DFT results

Formula & Case & Theory & Remark & d_min(Ru-Ru) at the solute [Å] & Distance between the ruthenium solute and its closest rhodium neighbor [Å] & q_Bader of the Ru solute [e] & Hirshfeld-partitioned magnetic moment of solute Ru [Bohr magnetons] & Voronoi polyhedral volume of the Ru solute atom [Å³] \\
\hline
Ru at the coherent interface of Rh(111) with Ru(0001) & most favourable solute site, one atom per 0.75 nm² of interface, 1:1 surface-cell matching, twisted by 0°, Ru lattice strained -0.6% and -0.6% & r2SCAN meta-GGA & an idealized interface, with no sites tried inside the Ru & 2.64 & 2.67 & 0.17 & 0.00 & 13.5 \\